DFT results

[HSE] CuPS (010) [Pnma], 3.5 Å thick: E_vac − E_VBM = 5.72 eV
[GGA-PBEsol] HfZrCN [P3m1], neutral Zr-on-Hf antisite defect (Zr_Hf) (site 1 of 3), 36-atom cell, μ_i = μ_i(pure element): E_f = 0.04 eV
[GGA-PBEsol] calcium magnesium nickel antimonide (Ca₂MgNi₄Sb₃) [P4̄m2], neutral Mg self-interstitial (Mgᵢ), supercell size: 30 atoms: average DOS within approximately ±0.4 eV of the Fermi level = 0.461 states/eV per atom
[r²SCAN] potassium hafnium niobium oxide (K₃HfNb₂O₉) [P3̄m1], neutral Nb self-interstitial (Nbᵢ), 30-atom cell, μ_i = μ_i(pure element): E_f = -0.88 eV